DFT results

rhombohedral Sc₃Pt₂ [#148] by DFT (r2SCAN) => formation energy -1.11 eV/atom
rhombohedral Ca₆NiMn₂N₆ [#148] by r²SCAN+rVV10 => formation energy -0.88 eV/atom